Crystal & Symmetry & Theory & Result \\
\hline
MgRhCuZn & F-43m & r2SCAN & average Bader volume of Mg 5.1 Å³; average Bader volume of Rh 21.6 Å³; average Bader volume of Cu 15.2 Å³; average Bader volume of Zn 12.9 Å³ \\
As$_2$O$_6$Rh & C2/m, monoclinic & r2SCAN & average Bader volume of Rh 14.2 Å³; average Bader volume of As 5.9 Å³; average Bader volume of O 11.1 Å³ \\
BBaF$_2$InO$_3$ & P6$_3$/m, hexagonal & r2SCAN & average Bader volume of Ba 23.3 Å³; average Bader volume of In 12.0 Å³; average Bader volume of B 1.4 Å³; average Bader volume of O 13.9 Å³; average Bader volume of F 14.1 Å³ \\
Sc5RhPd2 & Pbam & r2SCAN & average Bader volume of Sc 12.2 Å³; average Bader volume of Rh 33.0 Å³; average Bader volume of Pd 30.4 Å³ \\
Ga$_2$MgPt$_2$Sr & P$\bar{3}$m1, trigonal & r2SCAN & average Bader volume of Sr 19.6 Å³; average Bader volume of Mg 5.6 Å³; average Bader volume of Pt 30.0 Å³; average Bader volume of Ga 17.9 Å³ \\
Cu$_2$O$_4$Pt & C2/m, monoclinic & r2SCAN+U & average Bader volume of Cu 10.2 Å³; average Bader volume of Pt 12.9 Å³; average Bader volume of O 11.0 Å³ \\
C$_2$In$_3$Y$_7$ & Cmmm, orthorhombic & r2SCAN & average Bader volume of Y 17.7 Å³; average Bader volume of In 42.9 Å³; average Bader volume of C 19.4 Å³ \\
CaMn3(P2O7)2 & P21/c & r2SCAN+U & average Bader volume of Ca 12.9 Å³; average Bader volume of Mn 10.1 Å³; average Bader volume of P 2.8 Å³; average Bader volume of O 14.8 Å³ \\